We ran DD-PBE0 on HSE06 geometries on Au on Al's site in wurtzite AlN (P63mc) (charge 0, spin 1, about C1 symmetry, nucleus: N with 3 Al at 1.87 to 1.88 Å and 1 Au at 2.17 Å, 2.17 Å from the atom with the most spin) and found that its ¹⁴N isotropic hyperfine coupling constant is 11.4 MHz, its dipolar hyperfine coupling T of ¹⁴N (A∥ = A_iso + 2T) is 8.81 MHz, its ¹⁴N NQCC is 3.84 MHz and its net spin within the atom's Voronoi cell is 0.367 electrons.
We ran HSE06 on a calcium–nitrogen defect pair (Ca_Hf–N_O) in monoclinic HfO2 (charge +2, spin 1/2, on the O site with 3 Hf at a mean 2.08 Å, about C1 symmetry, nucleus: N with 2 O at 1.35 to 1.36 Å, 2 Hf at 2.38 to 2.60 Å and 1 Ca at 2.49 Å, part of the defect and with the most spin) and found that its ¹⁴N isotropic hyperfine coupling constant is 40.4 MHz, its dipolar hyperfine coupling T of ¹⁴N (A∥ = A_iso + 2T) is 38.8 MHz, its ¹⁴N NQCC is 4.98 MHz, its asymmetry parameter η is 0.29, its net spin within the atom's Voronoi cell is 0.627 electrons and its s-orbital spin population in the atom's PAW sphere is 0.022 electrons.
When a nitrogen–lithium defect pair (N_O–Li_i) in low quartz (SiO2) (charge -1, spin 1/2, about C1 symmetry, nucleus: N with 2 Si at 1.62 to 1.63 Å and 1 Li at 1.89 Å, part of the defect, 4.43 Å from the atom with the most spin) is calculated with PBEsol on HSE06 geometries (remark: this charge is never the stable one), the ¹⁴N isotropic hyperfine coupling constant is 1.55 MHz, the dipolar hyperfine coupling T of ¹⁴N (A∥ = A_iso + 2T) is 0.08 MHz, the ¹⁴N NQCC is 1.18 MHz and the net spin within the atom's Voronoi cell is 0.002 electrons.
We ran r2SCAN on HSE06 geometries on Li on Zn's site next to N on O's site in wurtzite ZnO (P63mc) (charge -1, spin 1/2, about C3v symmetry, nucleus: N with 3 Zn at 1.92 to 1.93 Å and 1 Li at 2.32 Å, part of the defect and with the most spin) (remark: in a test radical the isotropic part was over 25% off the all-electron value) and found that its ¹⁴N isotropic hyperfine coupling constant is 55.8 MHz and its dipolar hyperfine coupling T of ¹⁴N (A∥ = A_iso + 2T) is 37.2 MHz.
We ran HSE06 on a lithium–tin defect pair (Li_Ga–Sn_Ga) in wurtzite GaN (P63mc) (charge 0, spin 1/2, about C1 symmetry, nucleus: N with 4 Ga at 1.95 Å, 2.99 Å from the atom with the most spin) and found that its ¹⁴N isotropic hyperfine coupling constant is 4.13 MHz, its dipolar hyperfine coupling T of ¹⁴N (A∥ = A_iso + 2T) is 2.64 MHz, its ¹⁴N NQCC is 0.18 MHz, its asymmetry parameter η is 0.45, its net spin within the atom's Voronoi cell is 0.046 electrons and its s-orbital spin population in the atom's PAW sphere is 0.002 electrons.
We ran r2SCAN on HSE06 geometries on a nitrogen–nitrogen defect pair (N_O–N_O) in cubic Y2O3 (charge +1, spin 1/2, about C2 symmetry, nucleus: N with 1 N at 1.38 Å and 3 Y at 2.27 to 2.48 Å, part of the defect and with the most spin, mean of 2 alike) (remark: in a test radical the isotropic part was over 25% off the all-electron value) and found that its ¹⁴N isotropic hyperfine coupling constant is 25.4 MHz and its dipolar hyperfine coupling T of ¹⁴N (A∥ = A_iso + 2T) is 21.9 MHz.
We ran HSE06 on cobalt on the silicon site (Co_Si) in Si2N2O (Cmc21) (charge +1, spin 3, about C1 symmetry, nucleus: N with 2 Si at 1.72 to 1.73 Å and 1 Co at 1.80 Å, 1.8 Å from the atom with the most spin) and found that its ¹⁴N isotropic hyperfine coupling constant is 5.95 MHz, its dipolar hyperfine coupling T of ¹⁴N (A∥ = A_iso + 2T) is 1.89 MHz, its ¹⁴N NQCC is -0.65 MHz, its asymmetry parameter η is 0.61, its net spin within the atom's Voronoi cell is 0.468 electrons and its s-orbital spin population in the atom's PAW sphere is 0.017 electrons.
We ran PBEsol on HSE06 geometries on a carbon–nitrogen defect pair (C_O–N_O) in HfZrO4 (Pc) (polar orthorhombic phase, Hf and Zr in alternate (001) planes, charge 0, spin 1/2, on the O site with 2 Hf and 2 Zr at a mean 2.19 Å and the O site with 2 Hf and 2 Zr at a mean 2.19 Å, about C1 symmetry, nucleus: N with 1 C at 1.43 Å, 2 Zr at 2.15 to 2.17 Å and 2 Hf at 2.41 to 2.56 Å, part of the defect, 1.43 Å from the atom with the most spin) and found that its ¹⁴N isotropic hyperfine coupling constant is 1.44 MHz, its dipolar hyperfine coupling T of ¹⁴N (A∥ = A_iso + 2T) is 7.60 MHz and its net spin within the atom's Voronoi cell is 0.165 electrons.
When a nitrogen–vacancy defect pair (N_B–V_B) in hexagonal BN (at the measured lattice, charge -2, spin 1/2, about C1 symmetry, nucleus: N with 3 N at 1.29 to 1.42 Å, part of the defect and with the most spin) is calculated with r2SCAN on HSE06 geometries (remark: in a test radical the isotropic part was over 25% off the all-electron value), the ¹⁴N isotropic hyperfine coupling constant is 39.8 MHz and the dipolar hyperfine coupling T of ¹⁴N (A∥ = A_iso + 2T) is 26.5 MHz.
We ran HSE06 on S on Si's site next to interstitial N in diamond cubic Si (Fd-3m) (charge 0, spin 1/2, about Cs symmetry, nucleus: N with 3 Si at 1.71 to 1.77 Å, part of the defect, 5.34 Å from the atom with the most spin) (remark: the cell is far too small for this state) and found that its ¹⁴N isotropic hyperfine coupling constant is 0.98 MHz, its dipolar hyperfine coupling T of ¹⁴N (A∥ = A_iso + 2T) is 0.18 MHz, its ¹⁴N NQCC is -1.75 MHz, its asymmetry parameter η is 0.47, its net spin within the atom's Voronoi cell is 0.003 electrons and its l = 1 component of the spin population in the atom's PAW sphere is 0.002 electrons.
When the silver interstitial (Ag_i) in β-Si3N4 (charge -2, spin 1/2, about Cs symmetry, nucleus: N with 4 Si at 1.75 to 1.93 Å, 1.92 Å from the atom with the most spin) is calculated with PBEsol on HSE06 geometries (remark: this charge is never the stable one), the ¹⁴N isotropic hyperfine coupling constant is 6.95 MHz, the dipolar hyperfine coupling T of ¹⁴N (A∥ = A_iso + 2T) is 4.25 MHz, the ¹⁴N NQCC is -1.02 MHz and the net spin within the atom's Voronoi cell is 0.085 electrons.
When a gallium–nitrogen defect pair (Ga_In–N_O) in bixbyite In2O3 (charge +3, spin 1, on the In site with 6 O at a mean 2.19 Å, about C1 symmetry, nucleus: N with 1 O at 1.25 Å and 1 Ga at 2.06 Å, part of the defect and with the most spin) is calculated with PBEsol on HSE06 geometries (remark: the ground state is unsure), the ¹⁴N isotropic hyperfine coupling constant is 12.4 MHz, the dipolar hyperfine coupling T of ¹⁴N (A∥ = A_iso + 2T) is -14.4 MHz, the ¹⁴N NQCC is 1.88 MHz and the net spin within the atom's Voronoi cell is 1.064 electrons.